Computed values

La1 O9 Ta3 [Pnma] by r2SCAN => net magnetic moment μ 0.00 μB per atom
Ca2 Cr1 O12 Re2 [P2₁] by r2SCAN => theoretical density 4.02 g cm⁻³, formation energy with respect to competing phases 29 meV per atom, cohesion energy 5.61 eV per atom